Task: estimate the PBEsol result for the (001) surface of CoCu2 (I4/mmm) (16.5 Å film).
Answer: work function 4.73 eV